Simulation summary

reidite (ZrSiO4), point defect Ce_{Zr}
functional: r2SCAN with HSE06 band edges
E(-1/0) - E_VBM: 3.71 eV
E_CBM - E(-1/0): 2.26 eV